Calculated properties

Fe2Co2Al7 (space group C2/m), (010) surface, 3.7 Å film by HSE06 hybrid DFT (remark: doubtful) => work function 4.3 eV